First-principles data

Formula & Symmetry & Theory & Elastic stiffness constant C$_{46}$ [GPa] \\
\hline
Zr4AsTe5 & C2/m & r²SCAN+rVV10 & -6.6 \\